Task: estimate the vdW-DF-C09 result for a (001) film of VFe2Pt2 (about 8 Å thick ({110} on the underlying tetragonal axes), with Pd for the outermost Pt) (remark: doubtful).
Answer: workfunction 4.30 eV